Within r²SCAN, MgCdGe2BiAs3 (space group P1) (remark: doubtful: it includes the strain energy of another functional's geometry) is found to have an energy of mixing from MgCdGe2As4 and MgCdGe2Bi4 in the I-4 structure of 21.78 meV/atom. MgRbSbCl₆ (space group P312, trigonal) was studied in PET-OMat-S (machine-learned potential), where its energy of formation equals -1.66 eV/atom. Al₂Ga₂InN₅ (space group Cm, monoclinic) was studied in PET-OMat-S (machine-learned potential), where its volume equals 12.0 Å³/atom. Within PET-MAD-S 1.6 (machine-learned potential), Cs₂TeI₄Cl₂ (space group I4/mmm, tetragonal) (remark: doubtful: the cell and its end members may not have kept one structure) is found to have an energy of mixing from Cs2TeI6 and Cs2TeCl6 in the Fm-3m structure of 18.45 meV/atom. PbLi₂GeS₃Se (space group Cm, monoclinic) was studied in LAK, where its mean electron mass equals 0.43 m_e. As measured, CdSe (P63mc) has a band gap of 1.7 eV (300 K). Within DD-RSH-CAM, CdSe (cadmium selenide) (space group R3m, rhombohedral) is found to have a calculated smallest direct gap of 1.939 eV. When NaNO2 (Imm2) is measured, the formation enthalpy is -359 kJ/mol, or -0.93 eV/atom (rhombic, 298 K). Within PBEsol+D3(BJ), ferroelectric sodium nitrite is found to have an energy of formation of -1.08 eV/atom. TaP₂ (tantalum diphosphide) (space group P6/mmm, hexagonal) was studied in HSE06, where its volume equals 14.4 Å³/atom. RhIrSrO₆ (space group P312, trigonal) was studied in PBEsol, where its energy of formation equals -1.31 eV/atom. Within PBE0-1/3, W₄Zn₃CdO₁₆ (space group P2, monoclinic) is found to have a calculated smallest direct gap of 5.951 eV. Within r²SCAN, Zr3Zn (space group Pm-3m) (remark: doubtful) is found to have a mean Fermi velocity of 2.707 10⁵ m/s. Within PBEsol, MgCa₂SbAs (space group Cmc2₁, orthorhombic) is found to have a bulk modulus of 43 GPa. Mg3ZnO4 (space group Pmm2) (at 16 GPa) was studied in r²SCAN, where its lattice constant a equals 3.388 Å, its lattice constant b equals 4.097 Å, its lattice constant c equals 5.814 Å, its density equals 4.162 g/cm³, its mean distance to the nearest neighbour equals 1.942 Å and its shortest distance from Mg to its first shell of neighbours equals 1.930 Å. Within HSE06, Zn₂SrBaSiGe (space group P3m1, trigonal) is found to have a volume of 26.0 Å³/atom. Within r²SCAN, GaTaHfC (space group P3̄m1, trigonal) (+0.5% biaxial strain parallel to (112̄0)) is found to have a lattice constant a of 3.204 Å, a lattice constant c of 13.78 Å, a density of 12.01 g/cm³, a mean distance to the nearest neighbour of 2.374 Å, a shortest distance from Hf to its first shell of neighbours of 2.240 Å and a longest distance from Hf to its first shell of neighbours of 2.247 Å. Within r²SCAN, PbLiCa (space group I4/mmm, tetragonal) is found to have a density of states within about 0.2 eV of the Fermi level of 0.607 states/eV per atom. MoZrSi (space group P6̄2m, hexagonal) was studied in r²SCAN, where its lattice constant a equals 7.059 Å, its lattice constant c equals 3.505 Å, its density equals 7.090 g/cm³ and its mean distance to the nearest neighbour equals 2.639 Å. Within AM05, HfZnN₂ (space group I4₁/amd, tetragonal) (remark: doubtful: it includes the strain energy of another functional's geometry) is found to have an energy of formation of -1.14 eV/atom. Within r²SCAN, GaInN₂ (space group I4̄2d, tetragonal) is found to have a volume of 13.4 Å³/atom. Within PBEsol, SrNiSiN (space group P4/nmm) is found to have an energy of formation of -0.88 eV/atom. NaCsH₂ (space group R3m, rhombohedral) was studied in PBEsol+D4, where its lowest optical phonon at the zone centre (negative if imaginary) equals 60.74 cm⁻¹, its mean electronic relative permittivity equals 3.648, its long-wavelength refractive index (mean over directions) equals 1.910 and its birefringence (extraordinary less ordinary index) equals 0.066. Within PBEsol, SC16 GaAs (space group Pa-3) (+3% uniaxial strain along [001], other dimensions held) is found to have an energy relative to the unstrained cell of 6.852 meV/atom and a uniaxial stress, positive in tension of 3.468 GPa. Within r²SCAN, Ag₂BaGe₂ (space group I4/mmm, tetragonal) is found to have a density of states within about 0.2 eV of the Fermi level of 0.359 states/eV per atom. Within HSE06, IrV (space group Pmma, orthorhombic) (remark: without LO-TO splitting) is found to have a top optical phonon of 269 cm-1. Within HISS, SrAg2Al3 (space group P6/mmm) is found to have a bulk modulus of 72 GPa. Within r²SCAN, Y₂SrSe₄ (space group Fd3̄m, cubic) is found to have a static permittivity of 11.7. Within GAM, La₃SbBiAs (space group C2/c, monoclinic) (under 0.5 GPa) is found to have a density of states within about 0.4 eV of the Fermi level of 0.361 states/eV per atom. HfTe (space group P6̄m2, hexagonal) was studied in LDA, where its energy of formation equals -0.80 eV/atom. PbSrCl₄ (space group P4/mmm, tetragonal) was studied in r²SCAN, where its lattice constant a equals 4.948 Å, its lattice constant c equals 6.997 Å, its density equals 4.232 g/cm³, its mean distance to the nearest neighbour equals 3.028 Å and its mean distance from Cl to its 4 nearest neighbours equals 3.030 Å. InGa3TiSb5 (space group R3m) was studied in r²SCAN, where its density equals 5.310 g/cm³, its mean distance to the nearest neighbour equals 2.689 Å, its lattice constant a equals 4.396 Å, its lattice constant c equals 54.96 Å and its mean distance from the Ti site to its 4 nearest neighbours equals 2.738 Å. Ca2Cd2SiGe (space group Imma) was studied in LDA, where its energy of mixing from CaCdGe and CaCdSi in the P4/nmm structure equals 0.155 meV/atom. As measured, Sc2Si2O7 (thortveitite, C2/m) at ambient pressure has a refractive index of 1.756 (single crystal, at 589 nm, least principal value). pyrochlore-type scandium disilicate (under 2 GPa) was studied in HSE06+BSE, where its binding energy of the lowest direct exciton equals 0.797 eV, its energy of the lowest bright exciton equals 5.132 eV and its refractive index at 589 nm with excitons equals 2.064.